trigonal O2PbTl2 in P-3m1 / r²SCAN+rVV10 / calculated density 10.39 g/cm3 / cohesive energy 3.52 eV/atom
sperrylite (As2Pt), no spin / DFT (PBE) / computed minimum direct band gap 0.79 eV